r2SCAN+rVV10 gives hexagonal barium chloride (at 300 K) a cubic-to-harmonic force ratio in percent at classical thermal displacements of 21, a percentage contribution of four-phonon processes to the scattering of heat-carrying phonons of 13 and a percent of lattice heat conduction due to interband phonon tunneling of 20.